Formula & Symmetry & System & Theory & Result & experiment \\
\hline
B1 barium oxide & - & - & r²SCAN+D3(BJ) & m$_e$* 0.50 m_e & BaO (phase not stated): electron mass 0.86 m_e (500 to 700 K, polaron, Hall mobility) \\
(11$\bar{2}$0)-oriented Ge$_3$Si$_2$C surface & P3m1, no. 156 & film 9.3 angstroms in thickness & BEEF-vdW & conduction band minimum below the vacuum level 4.71 eV & - \\
V2Sn2S3Se5 & Cm & sheet, 2 layers & rVV10 & cleaving energy 0.44 J m⁻² & - \\
GaAuZr & - & (110) film, thickness ~13 Å, In replacing the outermost Ga atoms & DFT (PBEsol) & electronic DOS in a window of about ±0.2 eV centered on the Fermi energy 0.662 states/eV per atom & - \\